DFT results

formula & space group & system & method & remark & result \\
\hline
HfTaNbN$_{3}$ & P3m1, no. 156 & neutral vacant Nb site (site 2 of 2), 48-atom cell & r²SCAN+SOC & - & density of states within about 0.4 eV of the Fermi level 0.299 states/eV per atom \\
Ru2GeSn & P4/mmm & neutral Ru vacancy, 32-atom cell & TM & - & density of states within about 0.4 eV of the Fermi level 0.346 states/eV per atom \\
LaFeSi$_{2}$ & Cmcm, no. 63 & - & BEEF-vdW & - & density of states within about 0.4 eV of the Fermi level 0.605 states/eV per atom \\
Fe$_{5}$NiB$_{6}$ & Amm2, no. 38 & P substitutional on B (site 1 of 4), 1 in 18 & DFT-PBEsol & - & density of states within about 0.4 eV of the Fermi level 0.677 states/eV per atom; spin polarisation near the Fermi level -25.75 %; net spin moment of the cell 8.96 μB; largest spin moment on one atom 0.757 μB \\
Hf$_{3}$ZrCN$_{2}$ & R3m, no. 160 & - & MS-PBEl & - & density of states within about 0.4 eV of the Fermi level 0.469 states/eV per atom \\
molybdenum diphosphide (MoP$_{2}$) & Cmc2$_{1}$, no. 36 & Ag substitutional on Mo, 1 in 12 & DFT-r2SCAN & - & density of states within about 0.4 eV of the Fermi level 0.210 states/eV per atom \\
Sc$_{4}$Zr & C2/m, no. 12 & - & DFT-r2SCAN & - & density of states within about 0.4 eV of the Fermi level 1.479 states/eV per atom \\
ScRh$_{2}$Si$_{2}$ & I4/mmm, no. 139 & Ni substitutional on Rh, 1 in 10 & AM05 & - & density of states within about 0.4 eV of the Fermi level 0.477 states/eV per atom \\
Ta3Nb2N5 & P-6m2 & - & r²SCAN+SOC & - & density of states within about 0.4 eV of the Fermi level 0.072 states/eV per atom \\
Ta$_{2}$V$_{2}$Cr$_{7}$WMo$_{4}$ & I$\bar{4}$2m, no. 121 & - & optPBE-vdW & - & density of states within about 0.4 eV of the Fermi level 0.650 states/eV per atom \\
YRuPdSi$_{2}$ & I$\bar{4}$m2, no. 119 & - & DFT-HSE06 & - & density of states within about 0.4 eV of the Fermi level 0.302 states/eV per atom \\
B20 PtAl & - & Si substitutional on Pt, 6.25% Si & DFT-PBEsol & - & density of states within about 0.4 eV of the Fermi level 0.222 states/eV per atom \\
MoPd$_{3}$ & I4/mmm, no. 139 & neutral Mo-on-Pd antisite (site 2 of 2), 36-atom cell & DFT (LDA) & - & density of states within about 0.4 eV of the Fermi level 0.854 states/eV per atom \\
Zr$_{3}$In & I4/mmm, no. 139 & Ta substitutional on Zr (site 1 of 2), 1 in 27 & DFT-PBEsol & - & density of states within about 0.4 eV of the Fermi level 0.978 states/eV per atom \\
La2Pd4GeAs3 & P-4m2 & neutral As interstitial, 30-atom cell & DFT-HSE06 & - & density of states within about 0.4 eV of the Fermi level 0.317 states/eV per atom \\
Pt2In3 & P-3m1 & Sn substituting for In (11-fold site), 1 in 18 & r²SCAN+SOC & - & density of states within about 0.4 eV of the Fermi level 0.240 states/eV per atom \\
Heusler NbCo2Al & Fm-3m & neutral Co-on-Nb antisite, 32-atom cell & DFT-HSE06 & - & density of states within about 0.4 eV of the Fermi level 0.253 states/eV per atom; net spin moment of the cell 20.12 μB; largest spin moment on one atom 2.340 μB \\
Hf2Ta3NbC6 & P-1 & neutral Ta-on-Hf antisite, 24-atom cell & DFT-r2SCAN & - & density of states within about 0.4 eV of the Fermi level 0.286 states/eV per atom \\
Sr$_{3}$Al$_{2}$Si$_{2}$ & C2/m, no. 12 & Sn substitutional on Al, 1 in 10 & DFT-PBEsol & - & density of states within about 0.4 eV of the Fermi level 0.376 states/eV per atom \\
LiFePb$_{2}$O$_{6}$ & R3, no. 146 & neutral Li-on-Pb antisite (site 1 of 2), 40-atom cell & r²SCAN+rVV10 & doubtful: the cells may be in different spin or electronic states, so their differences needn't come from the stated change & density of states within about 0.4 eV of the Fermi level 0.188 states/eV per atom; spin polarisation near the Fermi level -65.07 %; net spin moment of the cell 7.422 μB; largest spin moment on one atom 1.793 μB \\
LaPdBi$_{2}$ & C2/m, no. 12 & neutral vacant Pd site, 32-atom cell & DFT-r2SCAN & - & density of states within about 0.4 eV of the Fermi level 0.553 states/eV per atom \\
Cu$_{3}$SbTe$_{3}$Se & Cm, no. 8 & - & DFT-PBEsol & - & density of states within about 0.4 eV of the Fermi level 0.408 states/eV per atom; energy of mixing from Cu3SbSe4 and Cu3SbTe4 in the I-42m structure 6.077 meV/atom \\
MgHfPt14 & P4/mmm & neutral Pt vacancy (site 4 of 5), 32-atom cell & DFT-r2SCAN & - & density of states within about 0.4 eV of the Fermi level 0.972 states/eV per atom \\
Zr$_{3}$SiO & Cmcm, no. 63 & - & TM & - & density of states within about 0.4 eV of the Fermi level 0.432 states/eV per atom \\
NbMo$_{3}$Se$_{4}$Te$_{4}$ & P3m1, no. 156 & Cr substitutional on Mo (next to 6 Se), 1 in 9 & DFT (LDA) & - & density of states within about 0.4 eV of the Fermi level 0.384 states/eV per atom; largest spin moment on one atom 0.304 μB \\
Sr4Zn3Ge & Pmm2 & neutral Ge vacancy, 32-atom cell & SOGGA11 & - & density of states within about 0.4 eV of the Fermi level 0.756 states/eV per atom \\
Al$_{3}$C & R$\bar{3}$m, no. 166 & Ge substitutional on Al (12-fold site), 1 in 21 & TASK & - & density of states within about 0.4 eV of the Fermi level 0.192 states/eV per atom \\
Cu$_{7}$GaSi$_{2}$ & I4/mmm, no. 139 & Al substitutional on Ga, 1 in 5 & DFT-HSE06 & - & density of states within about 0.4 eV of the Fermi level 0.242 states/eV per atom \\
LiYbW$_{2}$O$_{8}$ & P2/c, no. 13 & neutral vacant Yb site, 48-atom cell & DFT-r2SCAN & - & density of states within about 0.4 eV of the Fermi level 0.061 states/eV per atom \\
LaPtCu4 & P-6m2 & Ag substituting for Pt, 1 in 6 & DFT-r2SCAN & - & density of states within about 0.4 eV of the Fermi level 0.472 states/eV per atom \\
Y3Zn2Ga4 & C2/m & In substituting for Ga (next to 2 Ga and 1 Zn), 1 in 12 & DFT-HSE06 & - & density of states within about 0.4 eV of the Fermi level 0.353 states/eV per atom \\
La$_{3}$AuAl$_{3}$Si$_{2}$ & P$\bar{6}$2m, no. 189 & - & DFT-PBEsol & - & density of states within about 0.4 eV of the Fermi level 0.480 states/eV per atom \\